First-principles data

Within GGA-PBEsol, orthorhombic TaNBr [Cmmm] (pressurized to 4 GPa) is found to have a density of electronic states g(E) within roughly 0.2 eV on either side of the Fermi level of 0.406 states/eV per atom.
trigonal Ag2PbGeO4 [P-3m1] (pressurized to 4 GPa) was studied in GGA-PBEsol, where its density of electronic states g(E) within roughly 0.2 eV on either side of the Fermi level equals 0.349 states/eV per atom.
Within GGA-PBE, hexagonal Al-Cu compound AlCu [P6_3/mmc] is found to have a density of electronic states g(E) within roughly 0.2 eV on either side of the Fermi level of 0.244 states/eV per atom, a Fermi-surface average of v_F of 8.808 10⁵ m/s, a directionally averaged bare plasma frequency of 6.437 eV, a free-carrier plasma energy in the ab plane of 6.373 eV, an unscreened plasma frequency along c of 6.563 eV and a ρ_0λ averaged over transport directions of 11.57 10⁻¹⁶ Ω m².
Within LDA, orthorhombic ZrTa3Si4 (zirconium tantalum silicide) [Pmmm] is found to have a density of electronic states g(E) within roughly 0.2 eV on either side of the Fermi level of 0.393 states/eV per atom.
Within GGA-PBEsol, rhombohedral ordered Ta0.5Nb0.5Si [R-3m] (at the lattice parameters of TaMoSi2) is found to have a density of electronic states g(E) within roughly 0.2 eV on either side of the Fermi level of 0.616 states/eV per atom and a Fermi-surface average of v_F of 5.194 10⁵ m/s.
Within SCAN, MgRuP2 [R3m] is found to have a density of electronic states g(E) within roughly 0.2 eV on either side of the Fermi level of 0.840 states/eV per atom and a Fermi-surface average of v_F of 3.411 10⁵ m/s.
orthorhombic HfV2O6 (hafnium vanadium oxide) [C222] was studied in vdW-DF-C09, where its density of electronic states g(E) within roughly 0.2 eV on either side of the Fermi level equals 0.253 states/eV per atom, its spin polarization near the Fermi level equals 90.55 % and its maximum local spin moment equals 0.919 μB.
Within rev-vdW-DF2, NbWS4 [P-6m2] is found to have a density of electronic states g(E) within roughly 0.2 eV on either side of the Fermi level of 0.434 states/eV per atom.